First-principles data

Crystal & System & Theory & Remark & Result \\
\hline
NH$_{2}$/NH-terminated amorphous Si$_{3}$N$_{4}$ (4.3 NH$_{2}$/nm², 4.3 NH/nm²) & reaction [C4H10O3Si]H* + Ru(EtCp)2 → [C4H10O3Si]Ru(EtCp)* + EtCpH (Ru(EtCp)2 = bis(ethylcyclopentadienyl)ruthenium) at a full inhibitor layer of butyltrihydroxysilane (bound by Si(nBu)(OH)3 + NH2* → SiC4H11O3* + NH3; 3.4 per nm²), 1.16 nm² cell & rev-vdW-DF2//r2SCAN+rVV10 & not checked against measurements; its edge-sharing tetrahedra may be unusually reactive; one patch of a glass that a learned potential made; the slab has a lower form & transition-state energy (relative to the separated reactants) 2.28 eV; activation barrier (from the adsorbed state) 3.14 eV; reaction energy (from the separated reactants to the adsorbed products) 1.60 eV; reaction energy (from the separated reactants to the separated products) 2.27 eV \\
clean Ru(0001) surface & reaction [C2H3O2]* + Ru(EtCp)(dmpd) → dmpd* + [C2H3O2]Ru(EtCp)* (Ru(EtCp)(dmpd) = (2,4-dimethylpentadienyl)(ethylcyclopentadienyl)ruthenium) at a full inhibitor layer of acetic acid (bound by AcOH → C2H3O2* + ½ H2; 7.6 per nm²), 1.57 nm² cell & rev-vdW-DF2//r2SCAN+rVV10 & not checked against measurements; a surface atom is drawn up, over an unknown barrier; from a constrained structure, not a true saddle; its electronic state is in doubt & transition-state energy (relative to the separated reactants) 8.16 eV; activation barrier (from the adsorbed state) 8.56 eV \\
amorphous Al$_{2}$O$_{3}$ film surface with an areal OH density of 7.2/nm² & reaction SiMe2(nOct)(NMe2) → SiMe2(nOct)* + NMe2* (SiMe2(nOct)(NMe2) = (dimethylamino)dimethyl(octyl)silane), 2.22 nm² cell & rev-vdW-DF2//r2SCAN+rVV10 & r2SCAN+rVV10 missed its lab check on barriers; a lower path may exist; one patch of a glass that a learned potential made; the slab has a lower form & transition-state energy (relative to the separated reactants) 0.48 eV \\
bare W(110) & reaction Hf(MeCp)2Me(OMe) → Hf(MeCp)2(OMe)* + Me* (Hf(MeCp)2Me(OMe) = methoxo(methyl)bis(methylcyclopentadienyl)hafnium) at a full inhibitor layer of bis(dimethylamino)dimethylsilane (bound by SiMe2(NMe2)2 → SiC4H12N* + C2H6N*; 1.3 per nm²), 1.48 nm² cell & rev-vdW-DF2//r2SCAN+rVV10 & not checked against measurements; an unconfirmed saddle; the inhibitors move aside, over an unknown barrier & transition-state energy (relative to the separated reactants) 1.60 eV; activation barrier (from the adsorbed state) 2.28 eV; shift of the transition-state energy by the inhibitor (inhibited less uninhibited surface, each at its best site) 4.14 eV \\